Computed values

r²SCAN ΔSCF on r²SCAN+rVV10 geometries run on α-cristobalite SiO2(101) with 4.9 single silanols per nm², C atom (in C6H16NSi; bonded to 3 H and Si; one of 2 alike) of the adsorbed product of the step O-H* + SiMe3(NEt2) → O-SiMe2(NEt2)* + CH4, coverage 0.61 per nm² (remark: not checked against measurements; the product may have lower forms) finished: core-level C 1s binding-energy shift (relative to C bonded to 3 H and Si in gaseous SiMe3(NEt2)) = 0.42 eV, initial-state part of the C 1s shift (relative to C bonded to 3 H and Si in gaseous SiMe3(NEt2)) = 0.91 eV, final-state (screening) part of the C 1s shift (relative to C bonded to 3 H and Si in gaseous SiMe3(NEt2)) = -0.49 eV
HSE06-D3//r²SCAN+rVV10 run on Me3Ga on the clean (110) face of In₀.₅Ga₀.₅As, molecular adsorption, coverage 0.69 nm⁻² (remark: the same calculation in r2SCAN+rVV10 missed its lab check; the alloy is an ordered stand-in; at best metastable, as a reacted form is lower in r2SCAN+rVV10) finished: binding energy to the surface (negative if bound) = -1.20 eV
HSE06 run on amorphous In-Ga-Zn oxide (In:Ga:Zn = 1:3:6), O vacancy holding one H (charge 0; as H on metal; the missing O was bonded to 1 Ga and 3 Zn; nearest metals Ga at 1.8 Å, Zn at 1.9 Å, Zn at 2.2 Å, Zn at 2.7 Å and Zn at 3.3 Å) (remark: not checked against measurements; a learned potential made the glass) finished: energy with respect to the mean of the two adjacent charge states (positive means this state is never stable) = 1.03 eV
PBEsol run on (Sb, N) co-doped rutile TiO₂ with 2 Sb replacing Ti and 2 N replacing O in 8 formula units, most stable configuration found, fully relaxed cell, monoclinic Cm, parent rutile axes with a ≤ b, monodomain, constant strain, T = 0 K (remark: the same calculation in r2SCAN+rVV10 missed its lab check; functionals disagree on whether it's polar; the cell is polar, so this may be a frozen ferroelectric's response; undoped rutile TiO2 comes out much too soft) finished: directionally averaged static relative permittivity ε_r = 156, static dielectric tensor component ε_aa = 202, static dielectric tensor component ε_bb = 202, ε_c(0) = 62.9
harmonic transition-state theory on r²SCAN+rVV10//rev-vdW-DF2 run on the reaction Cu(hfac)2* → Cu(hfac)* + hfac* on Al-terminated θ-CuAl2(001) precovered with 15.9 Al per nm², 1.83 nm² cell, hfac: hexafluoroacetylacetonate (remark: the same calculation in rev-vdW-DF2 missed its lab check on clean surfaces' barriers; may be too fast, as any rise to the separated fragments isn't counted) finished: log10 of the reactive sticking coefficient at 300 °C = 0.0
r2SCAN run on diamond cubic Si, C on a lattice site paired with In on a lattice site, charge -1, C3v symmetry, atom: the defect's C, with 3 Si and 1 In as neighbours finished: highest local vibrational mode (LVM) frequency with only this atom allowed to move = 615 cm-1, ν̃_E (intermediate-stiffness axis, all other atoms fixed) = 610 cm-1, Einstein wavenumber along the softest principal axis (all other atoms fixed) = 497 cm-1
r²SCAN ΔSCF run on metal-insulator-metal stack (amorphous HfO₂, TiN(001) electrodes, O excess of 5.2 atoms/nm²), O atom (bonded to 1 Ti at 1.80 Å and 2 Hf at 2.10 to 2.50 Å; 2.8 Å from the defect's centre; 1.9 Å into the amorphous HfO2 from the electrode's outer plane) at O on N's site (in the electrode's outer plane) in a stack (remark: atoms' shifts narrowly missed their lab check; one small model of the interface; the stack has a lower, rebuilt form) finished: defect-induced shift in the O 1s binding energy of the same atom = 0.04 eV
PBE0-D3(BJ) run on gas-phase reaction SiH3(OMe) → SiH2 + MeOH (remark: not checked against measurements; the saddle lies below the separated products) finished: single-step enthalpy barrier at 298 K = 303.8 kJ/mol, one-step entropy change on activation at 298 K and 1 bar = 3 J/(mol K)
optB88-vdW//rev-vdW-DF2 run on W(CH3C(CH2)(CH3)N)((CH3)3CN)(N(CH3)2)2 adsorbed on W(110) (remark: the same calculation in rev-vdW-DF2 missed its lab check) finished: formation energy w.r.t. W(s) + CH₄(g) + NH₃(g) + H₂(g) = 5.19 eV
HSE06 on r²SCAN geometries run on a-In–Ga–Zn–O with cation ratio In:Ga:Zn = 5:1:3, H atom (of a hydroxyl; nearest O at 0.988 and 1.76 Å; its O has In at 2.25 Å (which has 6 O), In at 2.33 Å (5 O), In at 2.42 Å (6 O)) at interstitial H (charge -1; as a hydroxyl; nearest metals Zn at 2.6 Å, In at 2.8 Å, In at 2.9 Å, In at 3.1 Å and In at 3.1 Å) (remark: such values missed their lab check, which had only other elements; a learned potential made the glass; metals trap two of the electrons, and in HSE06 such forms are almost never as stable as charge +1; includes a lasting rearrangement of the glass) finished: ²H quadrupole coupling C_Q (eQV_zz/h) = 0.224 MHz, EFG asymmetry parameter η = 0.05
r²SCAN ΔSCF on r²SCAN+rVV10 geometries run on pristine NiAl(110), surface Ni atom (bonded to 6 Al and 3 Ni, and to Ti of the adsorbate; 0.2 Å below the adsorbate-free surface's top heavy atom) beside intact adsorbed TiF4, θ = 1.08 nm⁻² (remark: its lab check passed, but had no case like this) finished: Ni 2p3/2 core-level binding energy (CLBE, Fermi-level reference, aligned to one measured peak) = 853.51 eV, ΔBE(Ni 2p3/2) vs. the substrate peak = 0.63 eV, Ni 2p3/2 core-level shift excluding final-state screening, relative to the same line of the substrate = 0.62 eV, Ni 2p3/2 final-state shift vs. the substrate line = 0.01 eV
ωB97M-V/SMD//B3LYP-D4 run on cleavage of the W–O bond by HF in water for the WO₂(OH)-OWO₂OH cluster model of WO₃, pathway with the entering group first bound to the metal, at 1 M etchant with 3 more explicit waters (remark: this method missed its lab check; includes the metal's uptake of water; the metal may hold too few waters; forms with a further bridge, which can be much lower, were left out) finished: electronic energy of the reactant complex relative to the isolated reactants = -87.9 kJ/mol, electronic energy of TS1 (W–F bond formation) relative to the isolated reactants = -81.3 kJ/mol, ΔE_el of the intermediate vs. separated reactants (scissile bond intact, new non-aqua ligand on the metal) = -128.1 kJ/mol, relative electronic energy of TS2 (W-O scission, separated reactants as zero) = -74.5 kJ/mol, ΔE_el(separated reactants → product complex) = -78.7 kJ/mol
PBEsol ΔSCF on r²SCAN geometries run on m-HfO₂, Ti atom occupying a Hf lattice site paired with an O interstitial, charge +2, atom: Hf with 8 O at 2.06 to 2.70 Å, 2.7 Å from the defect (remark: such values missed their lab check, which had only other elements; the frozen core may make Hf's shifts 10 to 20% too large) finished: Hf 4f core-electron binding energy shift (ΔCEBE) relative to the pristine lattice = 0.39 eV
HSE06 on r²SCAN geometries run on ZnTe (space group F4̄3m, cubic), coherent (111) twin boundary, ortho-twin, one boundary per 36 Å (remark: not checked against measurements) finished: computed band gap of the unfaulted crystal = 2.238 eV
r²SCAN ΔSCF on r²SCAN+rVV10 geometries run on pristine Cu(100), surface Cu atom (bonded to 8 Cu, and to O of the adsorbate; 0.1 Å above the adsorbate-free surface's top heavy atom) beside intact adsorbed EtOH, θ = 0.99 nm⁻² finished: Cu 2p3/2 core-level binding energy (CLBE, Fermi-level reference, aligned to one measured peak) = 932.33 eV, ΔBE(Cu 2p3/2) vs. the substrate peak = -0.47 eV, Cu 2p3/2 core-level shift excluding final-state screening, relative to the same line of the substrate = -0.66 eV, Cu 2p3/2 final-state shift vs. the substrate line = 0.19 eV
r²SCAN + harmonic transition-state theory run on a Si dangling bond (backed by one Ge, one O and one Si) near the interface of HfO2/SiO2 on Si0.75Ge0.25(001) strained to Si, 0.6 Å into the Si0.75Ge0.25 from interface 1, the upper (001) face of Si0.75Ge0.25 against SiO2, total charge 0, reaction: Si-H + H2O → Si-OH + H2 (remark: one path at one site in one model; the products have a lower arrangement; only H's modes are counted, with one too many at the saddle; no tunnelling; not checked against measurements) finished: H/D KIE for the reverse step at 125 °C = 0.5, H/D KIE for the reverse step at 400 °C = 0.8
ωB97X-D3(BJ) run on gaseous InH3(SMe2)⁻, doublet, in loosely held pieces, anion of: (dimethyl sulfide)trihydridoindium finished: smallest In–H separation = 1.773 Å, In–S interatomic distance = 2.501 Å
r2SCAN run on Ga₂O₃ with an amorphous structure, Ga atom (neighbours O at 1.84, 1.91, 1.97 and 2.01 Å; H at 1.71 Å; nearest metal Ga at 2.85 Å; 1.71 Å from the defect) at an O vacancy holding two H (charge +2; as one H on metal and a hydroxyl; the missing O was bonded to 3 Ga; nearest metals Ga at 1.8 Å, Ga at 1.9 Å, Ga at 2.4 Å, Ga at 3.1 Å and Ga at 3.5 Å) (remark: such values missed their lab check; a learned potential made the glass; the sign means little, as η is near 1) finished: ⁷¹Ga quadrupole coupling constant (C_Q) = 14.3 MHz, EFG asymmetry parameter η = 0.95
rev-vdW-DF2 run on the reaction cyclo[C(CHC)CCCHCH]* → cyclo[CCCCHCH]* + CHC* on Ru(10-15) finished: breaking C–C bond length in the transition state = 2.04 Å, magnitude of the TS imaginary frequency with the slab atoms held fixed = 483 cm-1, net Bader charge of the adsorbate at the transition state = -1.61 e, ZPE correction to the forward barrier = -0.09 eV
r2SCAN run on a-In–Ga–Zn–O with cation ratio In:Ga:Zn = 1:1:2, O atom (bonded to 2 In and 1 Zn at 1.95 to 2.18 Å), pristine structure from quench run 5 (remark: such values missed their lab check; a learned potential made the glass) finished: ¹⁷O C_Q = 4.80 MHz, EFG asymmetry parameter η = 0.19
r2SCAN run on Si3N4 (space group P63/m), β-Si3N4-type structure, in shear on (01-10) along [2-1-10], other stresses relaxed finished: ΔV/V_0 at shear strain γ = 1.4% = 0.0 %, ΔV/V_0 at shear strain γ = 3.5% = 0.0 %, ΔV/V_0 at shear strain γ = 7% = -0.2 %, ΔV/V_0 at shear strain γ = 10.5% = -0.4 %, ΔV/V_0 at shear strain γ = 14% = -0.8 %, ΔV/V_0 at shear strain γ = 17.5% = -1.3 %
PBEsol + dilute-defect thermodynamics run on Al₃Zr (space group I4/mmm, tetragonal), ZrAl3-type (D0_23), 0.2 at.% Al-rich (remark: the same calculation in r2SCAN missed its lab check on diffusion in compounds) finished: in-plane (⟂ c) effective diffusion activation energy at 300 °C, Al vacancy mechanism, including formation and migration terms = 3.03 eV, in-plane (⟂ c) effective diffusion activation energy at 300 °C, Zr vacancy mechanism, including formation and migration terms = 3.62 eV, Arrhenius activation energy of D_⊥c for the Zr antisite-vacancy pair at 300 °C, including defect formation and migration = 6.65 eV, basal-plane apparent activation energy for diffusion by the Al interstitial mechanism at 300 °C, formation plus migration = 2.60 eV, basal-plane apparent activation energy for diffusion by the Zr interstitial mechanism at 300 °C, formation plus migration = 6.84 eV
B2GP-PLYP-D3(BJ)//ωB97X-D3(BJ) run on gas-phase ion-pair formation e⁻ + BMe(NEt2) → B(NEt2)⁺ + CH3⁻ + e⁻ (remark: not checked against measurements) finished: E_th (thermochemical, 0 K) = 10.84 eV
HSE06 on r²SCAN geometries run on Al-substituted 4H-SiC (P63mc, 2.08% of Si atoms replaced, dopant density 1.0×10²¹ cm⁻³), neutral impurity under periodic boundary conditions, hexagonal-layer site surrounded by 4 C, site-symmetry group 3m, cell held at the undoped r2SCAN lattice, without spin-orbit coupling (remark: not checked against measurements) finished: computed forbidden energy gap of the dopant-free host = 3.136 eV